DFT results

crystal  space group  system  theory  remark  result
amorphous InGaZnO4 of low density (5.53 g/cm³)  -  mean spectrum of 8 random O atoms, defect-free, quenched sample 8, 1 eV broadening, energy scale calibrated to ZnO's measured peak  r2SCAN with a full core hole  not checked against measurements; a learned potential made the glass  height of the only peak in the O K-edge absorption cross-section 0.94 Mb
atomic I adsorbed on Al/Ni-terminated NiAl(110) precovered with 7.5 I per nm²  -  slab cell with a surface area of 0.94 nm²  RPBE//rev-vdW-DF2  the same calculation in rev-vdW-DF2 missed its lab check on clean surfaces; the layer rearranges into a higher form than its reference, and a lower one may exist  adsorption energy (negative values indicate binding) -0.86 eV; adsorption energy relative to that on the clean surface (positive = destabilized) 1.28 eV
isolated Al adatom at an Ti-alloyed A-type step edge on Al(111) (Ti in alternate edge sites)  -  -  DFT (PBEsol)  the added element's arrangement is assumed  nearest-neighbour distance to Al at the foot of the step 2.65 angstrom; net Bader charge at the bottom of the step -0.13 e; absolute value of the Hirshfeld magnetic moment at the step's foot 0.00 μB
aminated (001) surface of monoclinic HfO₂ with 3.8 bridging NH₂ and 3.8 bridging OH groups per nm²  -  surface O atom (bonded to 2 Hf, and to Hf of the adsorbate; accepting an H bond from O; 0.3 Å below the adsorbate-free surface's top heavy atom) beside intact adsorbed Hf(NMe2)4, coverage = 0.95/nm2  r2SCAN ΔSCF on r2SCAN+rVV10 geometries  its lab check passed, but had no case like this; the surface is metastable, as it has a lower form; at best metastable, as a reacted form is lower  O 1s BE (vs. E_vac of the adsorbate-free surface, one-point calibration to experiment) 534.77 eV; ΔE_B(O 1s) relative to the substrate line 0.06 eV; initial-state contribution to the O 1s core-level shift relative to the substrate peak 0.02 eV; O 1s final-state shift vs. the substrate line 0.04 eV
Si(100) 2×1 with both atoms of every dimer bearing one Cl  -  etch step (*Ge)2(*SiCl)SiCl + Cl(g) → (*Ge)(*SiCl)SiCl2 + *Ge• (Cl• breaking the Si-Ge back bond, from the Si side; Ge in place of two of the site's Si neighbours), 1.18 nm² slab cell  rev-vdW-DF2//r2SCAN+rVV10  r2SCAN+rVV10 missed its lab check on barriers; semilocal DFT tends to lower or remove radicals' barriers; the saddle covers only part of the step; the saddle may be that of another motion; without the halogen atom's spin-orbit coupling  transition-state energy relative to the separated reactants -0.40 eV
the reaction Hf(cyclo[CCHCHCHCH])Cl* → Hf(cyclo[CCHCHCHCH])* + Cl* on Hf/N-terminated HfN(100)  -  -  RPBE//rev-vdW-DF2  this method puts whole depositions too far uphill  ΔE of reaction with adsorbates at infinite separation 0.72 eV
Al₂SiO₅ (amorphous)  -  reaction Al-O + H2 → Al-H + H-O of one molecule with one Al-O bond, arithmetic mean across 3 typical bonds  r2SCAN+rVV10  this method missed its lab check on reaction energies; a learned potential made the glass; the search is unsure in glasses with a metal; many such bonds gave no path; at some sites the attacked bond doesn't fully break  product-state energy with the free molecule plus empty glass as the zero of energy (negative = more stable) 2.17 eV
Ti₂AlC  P6₃/mmc, no. 194  MAX structure, stretched along [101̄0] with every other stress component held at zero  DFT (r2SCAN)  -  lateral strain in the [1̄21̄0] direction at 1% elongation -0.2 %; lateral strain in the [1̄21̄0] direction at 2.5% elongation -0.4 %; lateral strain in the [1̄21̄0] direction at 5% elongation -0.7 %; lateral strain in the [1̄21̄0] direction at 7.5% elongation -1.0 %; lateral strain in the [1̄21̄0] direction at 10% elongation -1.4 %; lateral strain in the [1̄21̄0] direction at 12.5% elongation -1.6 %
crystalline Si(001) with a nitrided SiO₂ overlayer  -  O atom (bonded to 2 Si at 1.63 to 1.65 Å with an angle of 168°; 2.9 Å from the defect's centre; 1.3 Å into the amorphous SiO2 from the interface) at a regular Si-Si bond with added N (charge 0; spin moment 1 μB; 1.2 Å into the Si from the interface) in a stack  HSE06 ΔSCF  atoms' shifts narrowly missed their lab check; one small model of the interface; the mean of any spin-split line  O 1s core-electron binding energy shift (ΔCEBE), zeroed at the interior average of the amorphous SiO₂ film without the defect -0.36 eV
reaction Ru(PhEt)(chd)* → Ru(chd)* + PhEt* on Ru(10-11)  -  PhEt: ethylbenzene, chd: 1,3-cyclohexadiene  optB88-vdW//rev-vdW-DF2  the same calculation in rev-vdW-DF2 missed its lab check; an adsorbed state has a lower form, perhaps behind a barrier; the path may rise further; only an estimate, as no saddle converged  activation energy from the adsorbed reactant 0.80 eV
atomic N adsorbed on bare GaP(110)  -  coverage 0.80 per nm²  r2SCAN+rVV10  a bond of the surface opens  distortion energy of the surface on adsorption 1.64 eV; interaction energy between the deformed adsorbate and the deformed surface -5.20 eV; change in nonlocal dispersion energy on adsorption -0.07 eV; zero-point vibrational energy difference upon adsorption 0.09 eV; highest harmonic wavenumber of the adsorbate 941 cm^-1
sapphire (aluminium oxide)  -  zinc-vacancy pair (Zn_Al–v_Al), charge -2, spin 1, about C1 symmetry, nucleus: Zn with 6 O at 1.93 to 2.20 Å, part of the defect, 3.75 Å from the atom with the most spin  PBEsol on HSE06 geometries  -  ⁶⁷Zn electric quadrupole coupling e²qQ/h 17.3 MHz; N↑ − N↓ in the atom's Voronoi cell 0.062 electrons
post-reaction complex of the ligand exchange WO(CH₃)Cl₃ + Al(CH₃)₃ → WO(CH₃)₂Cl₂ + Al(CH₃)₂Cl in the gas phase  -  singlet state  PW6B95-D3(BJ)//ωB97X-D3(BJ)  not checked against measurements  H − H(separated reactants) at 298 K -149.7 kJ mol⁻¹
a-Si₂N₂O with 1.7 NH₂/nm², 3.4 OH/nm² and 3.4 NH/nm²  -  recoil ejection of H from the surface, outward normal impulse on an outermost hydrogen atom bound to 1 surface nitrogen atom, recoil energy 5.65 eV, one trajectory in a 1.18 nm² simulation cell at 0 K  r2SCAN molecular dynamics  a learned potential made the glass  height of the H atom above its initial position at 1.74 fs 0.53 angstrom; height of the H atom above its initial position at 4.13 fs 1.03 angstrom; height of the H atom above its initial position at 8.95 fs 1.52 angstrom; height of the H atom above its initial position at 16.71 fs 2.02 angstrom; height of the H atom above its initial position at 24.72 fs 2.55 angstrom; height of the H atom above its initial position at 31.74 fs 3.01 angstrom
amorphous In-Ga-Zn oxide (In:Ga:Zn = 1:1:4)  -  In atom (bonded to 5 O; 2.90 Å from the defect) at interstitial H (charge -1; as H on metal; nearest metals Zn at 1.6 Å, Zn at 1.7 Å, In at 2.9 Å, In at 2.9 Å and Zn at 3.0 Å)  DFT (r2SCAN)  such values missed their lab check, which had only other elements; a learned potential made the glass; usually not the lowest form at this charge  ¹¹⁵In quadrupolar coupling constant C_Q 200 MHz; EFG asymmetry parameter η 0.55
a shorted capacitor of polar (Pca21) ZrO2 (001) between W(110) electrodes  -  10 cation planes thick, bcc W strained to fit the film, abrupt single-domain model, polarization counted from cubic fluorite  RPBE on r2SCAN+rVV10 geometries  the same calculation in HSE06 missed its lab check  n-type Schottky barrier with polarisation pointing away from the interface 1.41 eV; electron barrier height for polarization directed toward the interface 1.69 eV; Schottky barrier for holes Φ_Bp (P away from the contact) 2.53 eV; E_F − E_V at the interface that the polarisation points towards 2.25 eV
amorphous SiO2 on amorphous InGaZnO4 (model 2)  -  In atom (bonded to 6 O at 2.05 to 2.33 Å; 4.0 Å from the defect's centre; 1.7 Å into the amorphous InGaZnO4 from the interface) at N on O's site with added H (charge +5; spin moment 1 μB; 0.9 Å into the amorphous InGaZnO4 from the interface) in a stack  hybrid DFT (HSE06)  one small model of the interface; includes a wider rearrangement of the stack; an unsure alignment; atoms move off their sites  IAO partial charge on In in the ground state 1.27 e
NH-terminated TiN(111) (1 ML of NH on the sites of the next N layer)  -  surface Ti atom (bonded to 2 N, and to 3 O of the adsorbate; 1.4 Å above the adsorbate-free surface's top heavy atom) beside reacted O3 (split into HO2 (with H from the slab, on Ti) and O (on Ti)), coverage = 1.08/nm2  PBEsol ΔSCF on r2SCAN+rVV10 geometries  its lab check passed, but had no case like this; an idealized termination; other products may be lower  ΔE_B(Ti 2p3/2) relative to the substrate line 0.35 eV
AlN(101̄0) fully covered with Al–OH and N–H groups (one adsorbate per top-layer Al or N)  -  band of the umbrella of CH3 bonded to N (6 modes per cell) at the reacting site after the step O-H* + Hf(NMe2)4 → O-Hf(NMe2)3* + HNMe2, 0.9 nm² per periodic cell  rev-vdW-DF2  the product may have lower forms  harmonic vibrational frequency (intensity-weighted average) 1398 cm^-1
surface reaction HCHO_ads → CH₂_ads + O_ads on Ir(111) with 7.8 × 10¹⁴ cm⁻² of preadsorbed CO  -  slab cell with a surface area of 1.03 nm²  harmonic transition-state theory on optB88-vdW//rev-vdW-DF2  the same calculation in rev-vdW-DF2 missed its lab check on clean surfaces' barriers; the layer rearranges into a higher form than its reference, and a lower one may exist  base-10 logarithm of the forward reaction rate constant in s⁻¹ at 200 °C 1.5; base-10 logarithm of the forward reaction rate constant in s⁻¹ at 300 °C 3.5; base-10 logarithm of the forward reaction rate constant in s⁻¹ at 400 °C 4.9; log10 of the backward rate constant in site⁻¹ s⁻¹ at 300 °C and unit coverages 4.7; log10 γ (reaction probability per gas-phase collision with the surface, no blocking by the layer, 300 °C) -8.4
bare anatase TiO2(101)  -  ordered monolayer of the alcohol C10H5F17O (R-OH → RO* + H*, R = 1H,1H,2H,2H-perfluorodecyl, H* on a surface anion), 3.45 molecules per nm², 2 per cell  BEEF-vdW on rev-vdW-DF2 geometries  this kind of calculation missed its lab check; such changes were mostly too negative; protons moved, so the layer isn't quite the equation's product  work function shift ΔΦ on coating (vacuum-level step, excluding band bending) -0.80 eV
W₂C (tungsten semicarbide)  P3̄1m, no. 162  substitutional cadmium impurity at the carbon site (Cd_C), energetically preferred site among the inequivalent ones  PBEsol on r2SCAN geometries  not checked against measurements  defect formation energy of dissolved Cd, carbon chemical potential from diamond, Cd from its bulk 7.22 eV
pristine Pt(111)  -  C atom (in C5O5W; bonded to O and W; C-O 1.13 Å, C-W 2.04 Å) of the adsorbed product of the step W(CO)6 → W(CO)5* + CO*, coverage = 0.94/nm2  r2SCAN on r2SCAN+rVV10 geometries  the program warned about the relaxation's electronic state; the product may have lower forms; a charge-transfer final state, so the main line may lie higher  Bader charge of C with the core hole (hole charge included) 0.31 e; Bader electrons gained by the adsorbate upon core-hole creation (overestimates the charge transfer) 0.96
HNMe2 adsorbed on GaAs(110), with one OH on each top Ga and one H on each top As  -  molecularly adsorbed at 0.74 per nm²  ωB97M-V//r2SCAN+rVV10  not checked against measurements; the surface is metastable, as it has a lower form; at best metastable, as a reacted form is lower in r2SCAN+rVV10; a bond of the surface opens  E_ads (negative for stable adsorption) -1.00 eV